Calculated properties

Q: What does r2SCAN give for an ordered alloy with Sc substituting for 1 of 2 Ga atoms in gallium nitride (space group P63mc) (wurtzite-type, uncharged GaScN2 cell in space group P3m1 with full (0001) monolayers of Sc, [0001] tensile loading with all other stresses relaxed to zero)?
A: The lateral strain ε_lat parallel to [2-1-10] at 15% axial extension is -3.1 %, the lateral strain ε_lat parallel to [2-1-10] at 17.5% axial extension is -3.2 %, the lateral strain ε_lat parallel to [2-1-10] at 18.9% axial extension is -3.2 %, the lateral strain ε_lat parallel to [2-1-10] at 20% axial extension is -3.2 %, the lateral strain ε_lat parallel to [2-1-10] at 21.2% axial extension is -3.2 % and the lateral strain ε_lat parallel to [2-1-10] at 22.5% axial extension is -3.1 %.

Task: estimate the r2SCAN result for TiN (space group Fm-3m) (under a constant hydrostatic pressure of 8 GPa, in tension along [100], other stresses relaxed, stress and strain counted from the hydrostatic state) (remark: past the first instability in r2SCAN).
Answer: lateral strain normal to both the tensile axis and [010] at 10% elongation -1.4 %, lateral strain normal to both the tensile axis and [010] at 12.5% elongation -1.8 %, lateral strain normal to both the tensile axis and [010] at 15% elongation -2.1 %, lateral strain normal to both the tensile axis and [010] at 17.5% elongation -2.4 % and lateral strain normal to both the tensile axis and [010] at 20% elongation -2.7 %

Task: estimate the r2SCAN result for copper (space group Fm-3m) (compressed along the [111] axis, cell otherwise free to relax).
Answer: transverse strain along [1-10] at 0.8% compressive strain 0.2 %, transverse strain along [1-10] at 2% compressive strain 0.6 %, transverse strain along [1-10] at 4% compressive strain 1.2 %, transverse strain along [1-10] at 6% compressive strain 2.0 %, transverse strain along [1-10] at 8% compressive strain 3.0 % and transverse strain along [1-10] at 10% compressive strain 4.2 %

Q: What does r2SCAN give for RuSi (space group Pm-3m) (in tension along [110], other stresses relaxed) (remark: past the first instability in r2SCAN)?
A: The lateral strain normal to both the tensile axis and [001] at 7.5% elongation is -3.3 %, the lateral strain normal to both the tensile axis and [001] at 10% elongation is -4.0 %, the lateral strain normal to both the tensile axis and [001] at 12.5% elongation is -4.6 %, the lateral strain normal to both the tensile axis and [001] at 15% elongation is -5.2 %, the lateral strain normal to both the tensile axis and [001] at 17.5% elongation is -5.7 % and the lateral strain normal to both the tensile axis and [001] at 20% elongation is -6.1 %.

Task: estimate the r2SCAN result for molybdenum disilicide (space group I4/mmm) (C11b-type, [100] compression, transverse and shear stresses relaxed) (remark: past the first instability in r2SCAN).
Answer: lateral strain normal to both the load axis and [010] at 17% axial compression 1.5 % and lateral strain normal to both the load axis and [010] at 18% axial compression 1.4 %

Task: estimate the r2SCAN result for LiNbO3 (space group R3c) (LiNbO3-type structure, in tension along [2-1-10], other stresses relaxed).
Answer: lateral strain normal to both the tensile axis and [01-10] at 1% elongation -0.2 %, lateral strain normal to both the tensile axis and [01-10] at 2.5% elongation -0.5 %, lateral strain normal to both the tensile axis and [01-10] at 5% elongation -1.0 %, lateral strain normal to both the tensile axis and [01-10] at 6.2% elongation -1.1 %, lateral strain normal to both the tensile axis and [01-10] at 7.5% elongation -1.3 % and lateral strain normal to both the tensile axis and [01-10] at 8.1% elongation -1.3 %

Task: estimate the r2SCAN result for cobalt disilicide (space group Fm-3m) (fluorite structure, [111] tension at a constant hydrostatic pressure of 4 GPa, other stress components relaxed, stress and strain relative to the hydrostatic state).
Answer: lateral strain ε_lat parallel to [1-10] at 1% axial extension -0.3 %, lateral strain ε_lat parallel to [1-10] at 2.5% axial extension -0.7 %, lateral strain ε_lat parallel to [1-10] at 5% axial extension -1.5 %, lateral strain ε_lat parallel to [1-10] at 7.5% axial extension -2.3 % and lateral strain ε_lat parallel to [1-10] at 8.8% axial extension -2.7 %

Task: estimate the r2SCAN result for aluminum (space group Fm-3m) (under uniaxial tension along [100], all other stress components relaxed) (remark: past the first instability in r2SCAN).
Answer: lateral strain ε_lat parallel to [010] at 35% axial extension -4.4 % and lateral strain ε_lat parallel to [010] at 37.5% axial extension -4.5 %

Task: estimate the r2SCAN result for Ge (space group Fd-3m) (under a constant hydrostatic pressure of 8 GPa, in tension along [100], other stresses relaxed, stress and strain counted from the hydrostatic state).
Answer: lateral strain normal to both the tensile axis and [010] at 15% elongation -3.7 %, lateral strain normal to both the tensile axis and [010] at 17.5% elongation -4.2 % and lateral strain normal to both the tensile axis and [010] at 20% elongation -4.8 %

Task: estimate the r2SCAN result for indium phosphide (space group F-43m) (under uniaxial tension along [221], all other stress components relaxed).
Answer: lateral strain normal to both the tensile axis and [1-10] at 15% elongation -6.9 %, lateral strain normal to both the tensile axis and [1-10] at 17.5% elongation -8.3 %, lateral strain normal to both the tensile axis and [1-10] at 20% elongation -9.6 % and lateral strain normal to both the tensile axis and [1-10] at 22.5% elongation -10.8 %

Q: What does r2SCAN give for silicon (space group Fd-3m) (uniaxial tension along [100] superimposed on a constant hydrostatic pressure of 4 GPa, other stress components relaxed, stress and strain relative to the hydrostatic state)?
A: The lateral strain normal to both the tensile axis and [010] at 30% elongation is -8.7 %.

Q: What does r2SCAN give for alumina (space group R-3c) (corundum lattice, compressive loading in the [0001] direction, remaining stresses relaxed to zero)?
A: The lateral strain normal to both the load axis and [2-1-10] at 12% axial compression is 2.9 %, the lateral strain normal to both the load axis and [2-1-10] at 14% axial compression is 3.5 %, the lateral strain normal to both the load axis and [2-1-10] at 16% axial compression is 4.2 %, the lateral strain normal to both the load axis and [2-1-10] at 18% axial compression is 4.8 %, the lateral strain normal to both the load axis and [2-1-10] at 20% axial compression is 5.6 % and the lateral strain normal to both the load axis and [2-1-10] at 22% axial compression is 6.4 %.

Q: What does r2SCAN give for SrTiO3 (space group Pm-3m) (cubic perovskite structure, in tension along [100], other stresses relaxed) (remark: in r2SCAN the structure is unstable, or nearly so, even before it's strained)?
A: The lateral strain normal to both the tensile axis and [010] at 1% elongation is -0.2 %, the lateral strain normal to both the tensile axis and [010] at 2.5% elongation is -0.6 %, the lateral strain normal to both the tensile axis and [010] at 5% elongation is -1.1 %, the lateral strain normal to both the tensile axis and [010] at 7.5% elongation is -1.5 %, the lateral strain normal to both the tensile axis and [010] at 10% elongation is -1.9 % and the lateral strain normal to both the tensile axis and [010] at 12.5% elongation is -2.3 %.

Q: What does r2SCAN give for lanthanum oxide (space group P-3m1) (A-type structure, in tension along [0001], other stresses relaxed)?
A: The lateral strain normal to both the tensile axis and [2-1-10] at 15% elongation is -3.0 %, the lateral strain normal to both the tensile axis and [2-1-10] at 16.2% elongation is -3.2 % and the lateral strain normal to both the tensile axis and [2-1-10] at 17.5% elongation is -3.3 %.

Q: What does r2SCAN give for ruthenium (space group P63/mmc) (uniaxial tension along [2-1-10] superimposed on a constant hydrostatic pressure of 8 GPa, other stress components relaxed, stress and strain relative to the hydrostatic state)?
A: The lateral strain ε_lat parallel to [0001] at 1% axial extension is -0.2 %, the lateral strain ε_lat parallel to [0001] at 2.5% axial extension is -0.5 %, the lateral strain ε_lat parallel to [0001] at 5% axial extension is -1.0 %, the lateral strain ε_lat parallel to [0001] at 7.5% axial extension is -1.6 %, the lateral strain ε_lat parallel to [0001] at 10% axial extension is -2.2 % and the lateral strain ε_lat parallel to [0001] at 12.5% axial extension is -2.9 %.

Q: What does r2SCAN give for indium antimonide (space group F-43m) (under uniaxial tension along [100], all other stress components relaxed)?
A: The lateral strain ε_lat parallel to [010] at 15% axial extension is -4.1 %, the lateral strain ε_lat parallel to [010] at 17.5% axial extension is -4.6 %, the lateral strain ε_lat parallel to [010] at 20% axial extension is -5.1 %, the lateral strain ε_lat parallel to [010] at 22.5% axial extension is -5.5 %, the lateral strain ε_lat parallel to [010] at 25% axial extension is -6.2 % and the lateral strain ε_lat parallel to [010] at 27.5% axial extension is -6.8 %.

Task: estimate the r2SCAN result for tungsten (space group Im-3m) (compressed along the [111] axis, cell otherwise free to relax) (remark: past the first instability in r2SCAN).
Answer: transverse strain along [1-10] at 30% compressive strain 12.7 %

Q: What does r2SCAN give for tungsten disilicide (space group I4/mmm) (C11b-type, [101] tensile loading, transverse and shear stresses relaxed) (remark: past the first instability in r2SCAN)?
A: The lateral strain ε_lat parallel to [010] at 12.5% axial extension is -2.2 %, the lateral strain ε_lat parallel to [010] at 15% axial extension is -2.8 % and the lateral strain ε_lat parallel to [010] at 17.5% axial extension is -3.4 %.

Task: estimate the r2SCAN result for an ordered alloy with Ga substituting for 1 of 8 Al atoms in aluminum nitride (space group P63mc) (B4 parent lattice, cell formula Al7GaN8, cell symmetry P3m1, total charge 0, tensile axis [0001], uniaxial stress conditions).
Answer: lateral strain normal to both the tensile axis and [2-1-10] at 1% elongation -0.2 %, lateral strain normal to both the tensile axis and [2-1-10] at 2.5% elongation -0.4 %, lateral strain normal to both the tensile axis and [2-1-10] at 5% elongation -0.8 %, lateral strain normal to both the tensile axis and [2-1-10] at 7.5% elongation -1.0 %, lateral strain normal to both the tensile axis and [2-1-10] at 10% elongation -1.2 % and lateral strain normal to both the tensile axis and [2-1-10] at 12.5% elongation -1.3 %

Task: estimate the r2SCAN result for barium titanate (space group P4mm) (tetragonal perovskite structure, in tension along [001], other stresses relaxed) (remark: in r2SCAN the structure is unstable, or nearly so, even before it's strained; the structure may change to another form before the highest stress).
Answer: lateral strain normal to both the tensile axis and [100] at 55% elongation -7.0 % and lateral strain normal to both the tensile axis and [100] at 57.5% elongation -6.4 %

Task: estimate the r2SCAN result for carbon (space group Fd-3m) (under uniaxial tension along [100], all other stress components relaxed).
Answer: lateral strain ε_lat parallel to [010] at 30% axial extension 1.5 %, lateral strain ε_lat parallel to [010] at 32.5% axial extension 1.9 %, lateral strain ε_lat parallel to [010] at 35% axial extension 2.4 %, lateral strain ε_lat parallel to [010] at 37.5% axial extension 2.9 %, lateral strain ε_lat parallel to [010] at 40% axial extension 3.5 % and lateral strain ε_lat parallel to [010] at 42.5% axial extension 3.9 %

Q: What does r2SCAN give for tantalum (space group Im-3m) (compressed along the [100] axis, cell otherwise free to relax)?
A: The lateral strain normal to both the load axis and [010] at 0.8% axial compression is 0.3 %, the lateral strain normal to both the load axis and [010] at 2% axial compression is 0.8 %, the lateral strain normal to both the load axis and [010] at 4% axial compression is 1.6 %, the lateral strain normal to both the load axis and [010] at 5% axial compression is 2.1 %, the lateral strain normal to both the load axis and [010] at 5.5% axial compression is 2.4 % and the lateral strain normal to both the load axis and [010] at 6% axial compression is 2.7 %.

Task: estimate the r2SCAN result for silicon nitride (space group P63/m) (β-Si3N4 structure, uniaxial compression along [0001], all other stress components relaxed) (remark: past the first instability in r2SCAN).
Answer: transverse strain along [2-1-10] at 24% compressive strain 4.0 %, transverse strain along [2-1-10] at 25% compressive strain 4.6 % and transverse strain along [2-1-10] at 25.5% compressive strain 4.8 %

Task: estimate the r2SCAN result for gallium arsenide (space group F-43m) (compressed along the [100] axis, cell otherwise free to relax).
Answer: lateral strain normal to both the load axis and [010] at 24% axial compression 10.1 %, lateral strain normal to both the load axis and [010] at 26% axial compression 11.0 % and lateral strain normal to both the load axis and [010] at 28% axial compression 12.0 %

Task: estimate the r2SCAN result for Ti (space group P63/mmc) (in tension along [2-1-10], other stresses relaxed) (remark: in r2SCAN the structure is unstable, or nearly so, even before it's strained).
Answer: lateral strain ε_lat parallel to [0001] at 1% axial extension -0.3 %, lateral strain ε_lat parallel to [0001] at 2.5% axial extension -0.7 %, lateral strain ε_lat parallel to [0001] at 5% axial extension -1.5 %, lateral strain ε_lat parallel to [0001] at 6.2% axial extension -2.2 % and lateral strain ε_lat parallel to [0001] at 7.5% axial extension -2.9 %

Task: estimate the r2SCAN result for rhodium (space group Fm-3m) (compressed along the [100] axis, cell otherwise free to relax) (remark: past the first instability in r2SCAN).
Answer: lateral strain normal to both the load axis and [010] at 12% axial compression 5.4 %, lateral strain normal to both the load axis and [010] at 13% axial compression 6.1 % and lateral strain normal to both the load axis and [010] at 14% axial compression 6.9 %

Q: What does r2SCAN give for HfO2 (space group P21/c) (baddeleyite structure, axes a < b < c, β = 100°, in tension along [001], other stresses relaxed)?
A: The lateral strain normal to both the tensile axis and [010] at 1% elongation is 0.0 %, the lateral strain normal to both the tensile axis and [010] at 2.5% elongation is -0.2 %, the lateral strain normal to both the tensile axis and [010] at 5% elongation is -0.5 %, the lateral strain normal to both the tensile axis and [010] at 6.2% elongation is -0.6 %, the lateral strain normal to both the tensile axis and [010] at 7.2% elongation is -0.6 % and the lateral strain normal to both the tensile axis and [010] at 7.5% elongation is -0.6 %.

Task: estimate the r2SCAN result for nickel monosilicide (space group Pnma) (MnP-type, b < a < c, uniaxial tension along [100], all other stress components relaxed) (remark: past the peak, where the crystal may have given way).
Answer: lateral strain ε_lat parallel to [010] at 4.4% axial extension -4.6 %

Q: What does r2SCAN give for hafnium nitride (space group Fm-3m) (under uniaxial tension along [100], all other stress components relaxed)?
A: The lateral strain normal to both the tensile axis and [010] at 1% elongation is -0.2 %, the lateral strain normal to both the tensile axis and [010] at 2.5% elongation is -0.4 %, the lateral strain normal to both the tensile axis and [010] at 5% elongation is -0.7 % and the lateral strain normal to both the tensile axis and [010] at 7.5% elongation is -1.0 %.

Task: estimate the PBEsol result for iron (space group Im-3m) (under uniaxial tension along [100], all other stress components relaxed).
Answer: lateral strain ε_lat parallel to [010] at 15% axial extension -4.9 %, lateral strain ε_lat parallel to [010] at 16.2% axial extension -5.3 %, lateral strain ε_lat parallel to [010] at 17.5% axial extension -5.7 %, lateral strain ε_lat parallel to [010] at 18.6% axial extension -6.0 %, lateral strain ε_lat parallel to [010] at 20% axial extension -6.5 % and lateral strain ε_lat parallel to [010] at 22.5% axial extension -7.3 %

Task: estimate the r2SCAN result for molybdenum (space group Im-3m) (compressed along the [111] axis, cell otherwise free to relax).
Answer: lateral strain normal to both the load axis and [1-10] at 0.8% axial compression 0.3 %, lateral strain normal to both the load axis and [1-10] at 2% axial compression 0.7 %, lateral strain normal to both the load axis and [1-10] at 4% axial compression 1.3 %, lateral strain normal to both the load axis and [1-10] at 6% axial compression 2.0 %, lateral strain normal to both the load axis and [1-10] at 8% axial compression 2.7 % and lateral strain normal to both the load axis and [1-10] at 10% axial compression 3.5 %

Task: estimate the r2SCAN result for iridium oxide (space group P42/mnm) (rutile-type structure, in tension along [100], other stresses relaxed) (remark: run without spin, though a magnetic state lies lower at the highest stress).
Answer: lateral strain normal to both the tensile axis and [010] at 30% elongation -2.0 %, lateral strain normal to both the tensile axis and [010] at 32.5% elongation -1.9 %, lateral strain normal to both the tensile axis and [010] at 35% elongation -1.9 % and lateral strain normal to both the tensile axis and [010] at 37.5% elongation -1.9 %